DFT results

- wurtzite AlN in P63mc, S on N's site, net spin 0 μB at charge +1 and 1 μB at charge 0: DD-r2SCAN (+1/0) charge transition level above the VBM 5.79 eV, (+1/0) charge transition level below the CBM 0.85 eV
- NbSi2 in P6222, Sn dopant on a Nb site (SnNb): RPBE on r2SCAN geometries (remark: not checked against measurements) solution energy of Sn relative to bulk Sn and bulk Nb 5.10 eV
- amorphous indium gallium oxide with an atomic In:Ga ratio of 2:1, O atom (bonded to 3 In and 1 Ga; 2.59 Å from the defect) (the higher in shift of 2 such) at an O vacancy holding two H (charge 0; as two H on metals; the missing O was bonded to 1 In and 2 Ga; nearest metals Ga at 1.9 Å, Ga at 2.0 Å, In at 2.5 Å, In at 3.1 Å and In at 3.3 Å): r²SCAN (remark: not checked against measurements; a learned potential made the glass; with the core hole its sign may differ) initial-state O 1s core-level shift (CLS) from the mean O binding energy in the defect-free film 0.36 eV, initial-state O 1s core-level shift (CLS) from the same atom's binding energy in the pristine structure -0.17 eV
- oxygen interstitial (O_i) in a-In-Ga-Zn-O with In:Ga:Zn = 1:3:6, at a site where it rests at charge 0 as a peroxide ion, with O bonded to Ga at 1.92 Å, Zn at 2.02 Å, and O bonded to Zn at 2.05 Å, Zn at 2.06 Å, In at 2.65 Å, Fermi level at the conduction band minimum, against ½O2: DD-PBE0 (remark: a learned potential made the glass; not checked against measurements, and a related check on crystals missed; one site in one model; a lower form exists) defect formation energy E^f[X^q] for q = -2 -2.10 eV
- Ga substituting for Si near the SiO2/Al0.25Ga0.75N interfaces on both polar faces, 2.3 Å into the amorphous SiO2 from interface 1, the metal face, (0001), of Al0.25Ga0.75N against SiO2, at a site bonded to 4 O: HSE (remark: one site in one model; a metastable level; includes a wider rearrangement of the stack; involves a charge at which the stack's own anions bond to each other; not converged with the cell's size; this method missed its lab check; includes rebonding) total mass-weighted displacement, +1/0 16.8 amu^½ Å
- α-cristobalite SiO2(101) with 4.9 Q3 silanols (single Si-OH) per nm², reaction O-SiH2(SiH3)* + O3 → O-SiH(SiH3)(OOOH)* (oxidant's insertion; following O-H* + Si3H8 → O-SiH2(SiH3)* + SiH4; the grafted Si is bonded to one O of the surface), 1.63 nm² cell: r2SCAN+rVV10 d(Si–O) at the TS (bond formed) 3.38 Å, d(H–O) at the TS (bond formed) 1.42 Å, d(Si–H) at the TS (bond cleaved) 1.61 Å, minimum possible magnitude of the imaginary frequency at the saddle point 531 cm-1
- LiF(100), ligand transfer F* + Zn(C2H5)2 → C2H5* + ZnF(C2H5), which hands C2H5 to a top Li atom (originally bonded to 5 F), 1.18 nm² cell: RPBE//r2SCAN+rVV10 (remark: r2SCAN+rVV10 missed its lab check on barriers; a higher saddle may lie on the way; no saddle was found) effective barrier including desorption, defined as the largest rise from any state to a later state 2.66 eV
- bare W(110) facet, reaction Cl* + AlMe2* → AlMe2Cl (ligand's removal by a reducing agent's fragment; following AlMe2Cl → AlMe2* + Cl*; the grafted Al is bonded to four W of the surface), 1.13 nm² cell: r2SCAN+rVV10 (remark: the starting surface has a lower form) zero-point correction to the activation barrier -0.01 eV, change in zero-point energy on reaction to the separated products -0.01 eV
- restructured form of amorphous Al2O3 with F, one impact of a neutral 50 eV Ar atom, incident along the normal, aimed at a point 0.1 Å from the middle of the widest gap between the top atoms, on a line that passes 0.39 Å from Al 1.4 Å below the top and 1.55 Å from O 0.9 Å below the top, slab at 0 K, at the moment of the greatest force on the projectile: r2SCAN molecular dynamics (remark: the slab is thin for this impact; one trajectory, not a mean; a learned potential made the glass) projectile depth coordinate measured from the host's highest atom (positive into the solid) 0.23 Å
- the gas-phase dissociative electron attachment e⁻ + MoCl5(thf) → MoCl4(thf) + Cl⁻, thf: tetrahydrofuran: r2SCAN-D4//ωB97X-D3(BJ) (remark: not checked against measurements) minimum energy thermochemically required for the reaction at 0 K -1.47 eV
- ordered In0.75Al0.25As in P-43m, Te dopant on an As site (TeAs), an ordered alloy: HSE (remark: this method missed its lab check) most positive stable charge 1 e, lowest stable charge state 0.00 e
- reaction MoH2Cp2* → MoHCp2* + H* on Mo(110): rev-vdW-DF2 (remark: this method puts whole depositions too far uphill; an adsorbate's ring lies on the surface, and has nearly left its metal) surface reaction energy ΔE, each adsorbate in its own cell -0.20 eV